- Al3W3Mo2 (#35): EAM (force field) (remark: doubtful: it relaxed to a cell whose proportions differ from the given one's by over 8%; without LO-TO splitting) highest-frequency Γ mode without LO–TO splitting 268 cm⁻¹
- C22I14 (#12): PET-MAD-S 1.6+D3(BJ) (machine-learned potential) (remark: without LO-TO splitting) highest-frequency Γ mode without LO–TO splitting 2008 cm⁻¹
- CaSbO3 (#12): DFT (r2SCAN) (remark: without LO-TO splitting) highest-frequency Γ mode without LO–TO splitting 639 cm⁻¹
- BaLiBi (#194): DFT (r2SCAN) (remark: without LO-TO splitting) highest-frequency Γ mode without LO–TO splitting 312 cm⁻¹
- NbNi4Al (F-43m): hybrid DFT (HSE06) (remark: without LO-TO splitting) highest-frequency Γ mode without LO–TO splitting 419 cm⁻¹
- SbAuF6 (#148): MACE-MPA-0 (machine-learned potential) (remark: without LO-TO splitting) highest-frequency Γ mode without LO–TO splitting 563 cm⁻¹
- PbBi2O6 (#162): PET-OMat-S (machine-learned potential) (remark: without LO-TO splitting) highest-frequency Γ mode without LO–TO splitting 526 cm⁻¹
- KTlHg2Sb2 (#164): DFT (r2SCAN) (remark: without LO-TO splitting) highest-frequency Γ mode without LO–TO splitting 130 cm⁻¹
- HfRu2TiN2 (#6): SevenNet-l3i5 (machine-learned potential) (remark: without LO-TO splitting) highest-frequency Γ mode without LO–TO splitting 518 cm⁻¹
- V3MoC4 (#123): DFT (PBEsol) (remark: without LO-TO splitting) highest-frequency Γ mode without LO–TO splitting 710 cm⁻¹
- FePt3Ni2 (#65): DFT (PBEsol) (remark: without LO-TO splitting) highest-frequency Γ mode without LO–TO splitting 239 cm⁻¹
- C10H14O4Pt (P-1), at 6 GPa: rVV10 (remark: without LO-TO splitting) highest-frequency Γ mode without LO–TO splitting 3173 cm⁻¹
- Mg3Zn3Se4Te2 (#156): PET-OMAD-S (machine-learned potential) (remark: without LO-TO splitting) highest-frequency Γ mode without LO–TO splitting 299 cm⁻¹
- Ta5Co4Mo (#123): PET-OMat-S (machine-learned potential) (remark: without LO-TO splitting) highest-frequency Γ mode without LO–TO splitting 229 cm⁻¹
- RbReO4 (#88): DFT (r2SCAN) (remark: without LO-TO splitting) highest-frequency Γ mode without LO–TO splitting 1000 cm⁻¹
- Rh2Cu3 (#166): PET-OMat-S (machine-learned potential) (remark: without LO-TO splitting) highest-frequency Γ mode without LO–TO splitting 242 cm⁻¹